Simulation summary

## GeSb2S2Te2 (R3m)
vdW-DF-cx results
remark: doubtful: it includes the strain energy of another functional's geometry
formation energy: -0.3 eV per atom

## PbSeTeZn (R3m), nanosheet, 4 layers
PBE+D3(BJ) results
mean distance to the nearest neighbour: 2.692 Å
height between the outermost atoms: 28.87 Å
mean spacing of the layers: 7.962 Å